With GGA-PBEsol, we obtain for Y₂Ru₃Ni [R3̄m] (+2% equibiaxial strain in (112̄0)) an ε⊥ (normal to the (112̄0) plane) of -2.115 %. Calculations on ZrMoN₂ [P3̄m1] (+3% equibiaxial strain in (112̄0)) with GGA-PBEsol yield an ε⊥ (normal to the (112̄0) plane) of -2.032 %. Calculations on hcp Ni (-1.6% equibiaxial strain in (112̄0)) with GGA-PBEsol yield an ε⊥ (normal to the (112̄0) plane) of 1.632 %. Calculations on PbCdSSe [R3m] (+1% equibiaxial strain in (112̄0)) with GGA-PBEsol yield an ε⊥ (normal to the (112̄0) plane) of -0.997 %.